First-principles data

Q: What does hybrid DFT (HSE06) give for YSn₃As₄ in Pm-3m, No. 221 (remark: doubtful: it includes the strain energy of another functional's geometry)?
A: The energy of mixing from SnAs and YAs in the Fm-3m structure is 75.39 meV/atom.